We ran r2SCAN+rVV10 on orthorhombic AgCsSe4 [No. 19] and found that its effective electron mass in the a direction is 0.46 m_0, its effective electron mass in the c direction is 2.7 m_0 and its electron mass parallel to the b-axis is 5.0 m_0.
When beta-HNSr is calculated with r2SCAN shifted to the HSE06 gap, the energy at which direct absorption first reaches 1 per micrometre is 3.48 eV, the calculated absorption onset relative to the band gap is 0.31 eV, the energy at which direct absorption first reaches 10 per micrometre is 3.80 eV, the linear absorption coefficient (direct transitions, 589 nm) is 0.00 per μm and the maximum theoretical PV efficiency for a 0.5-micrometer-thick absorber (direct absorption only) is 1.3 %.
We ran r2SCAN+rVV10 on trigonal Br18CsErNb6 [No. 163] and found that its formation enthalpy is -1.34 eV per atom.
We ran DFT-r2SCAN on tetragonal H6Mg2Ra [No. 123] and found that its H 1s orbital occupancy per atom is 1.7 and its band center ε_1s − E_VBM of occupied H states is -1.74 eV.